DFT results

- monoclinic HfO2 in P21/c, Lu substituting for Hf paired with Ti substituting for Hf, charge +1, spin 1, about C1 symmetry, nucleus: O with 2 Hf at 2.00 to 2.13 Å and 1 Lu at 2.14 Å, 5.24 Å from the atom with the most spin: HSE06 principal ¹⁷O hyperfine value (smallest in size) -0.54 MHz, principal ¹⁷O hyperfine value (middle in size) -1.01 MHz, principal ¹⁷O hyperfine value (largest in size) -12.8 MHz, core-polarization part of the isotropic ¹⁷O hyperfine coupling 3.42 MHz
- baddeleyite (ZrO2), Ru substituting for Zr, charge -3, spin 1/2, about C1 symmetry, nucleus: O with 3 Zr at 2.07 to 2.16 Å, 2.99 Å from the atom with the most spin: HSE06 (remark: this charge is never the stable one) principal ¹⁷O hyperfine value (smallest in size) -14.6 MHz, principal ¹⁷O hyperfine value (middle in size) -14.7 MHz, principal ¹⁷O hyperfine value (largest in size) -24.4 MHz, core-polarization part of the isotropic ¹⁷O hyperfine coupling 2.27 MHz
- θ-Al2O3 in C2/m, interstitial H next to interstitial H, charge -1, spin 1/2, about C1 symmetry, nucleus: O with 1 H at 1.50 Å and 3 Al at 1.84 to 1.92 Å, 1.5 Å from the atom with the most spin: HSE06 (remark: this charge is never the stable one) principal ¹⁷O hyperfine value (smallest in size) -98.8 MHz, principal ¹⁷O hyperfine value (middle in size) -99.2 MHz, principal ¹⁷O hyperfine value (largest in size) -210 MHz, core-polarization part of the isotropic ¹⁷O hyperfine coupling 29.6 MHz